Computed values

[r2SCAN meta-GGA] Rb3ZrF7 (Cm): electron density of states mass = 0.64 m_e, effective density of conduction states at 300 K = 1.3e+19 per cm³, distance to the next conduction band = 0.39 eV, hole mass = 32 m_e, hole density of states mass = 27 m_e, effective density of valence states at 300 K = 3.4e+21 per cm³
[r2SCAN meta-GGA] Ti3Ni4Sb4 (I-42m): electron mass (in the ab plane) = 2.0 m_e, electron mass (along c) = 0.71 m_e
[r2SCAN meta-GGA] Mg2GaSn2 (Cmc2_1): nearest neighbours (Mg–Sn) = 2.99 Å, nearest neighbours (Mg–Ga) = 3.00 Å, nearest neighbours (Sn–Sn) = 3.05 Å
[r2SCAN meta-GGA] ScSbO3 (C2/c): electron mass (at 2° from [10−1]) = 0.51 m_e, electron mass (along [101]) = 0.88 m_e, electron mass (along b) = 1.0 m_e
[r2SCAN meta-GGA] Lu3TlN (Pm-3m): states at the Fermi level = 0.36 per eV per atom
[r2SCAN meta-GGA] Ti2Pd8Au (C2/m): reflectance (450 nm) = 64 %, reflectance (550 nm) = 62 %, reflectance (633 nm) = 61 %, reflectance (650 nm) = 61 %
[r2SCAN meta-GGA] CaNi2Sn (P6_3/mmc): interband ε2 (0.5 eV) = 9.6, interband ε2 (0.75 eV) = 4.3, interband ε2 (1 eV) = 6.3, interband ε2 (1.25 eV) = 15, interband ε2 (1.5 eV) = 11, interband ε2 (2 eV) = 9.1
[r2SCAN meta-GGA] HfAu6Zn6 (P6/mmm): calculated band gap = 0.00 eV
[r2SCAN meta-GGA] Li2NpTiS4 (P2/m): nearest neighbours (Ti–S) = 2.57 Å, nearest neighbours (Li–S) = 2.60 Å, nearest neighbours (Np–S) = 2.69 Å
[r2SCAN meta-GGA] AgBi2TaO6 (P2_1/c): formation energy = -1.76 eV/atom
[r2SCAN meta-GGA] MgPtGa6 (C2/m): states at Fermi level with spin-orbit coupling = 0.32 per eV per atom
[r²SCAN+rVV10] BaPb2CdBr8 (P2/m): formation energy = -1.35 eV/atom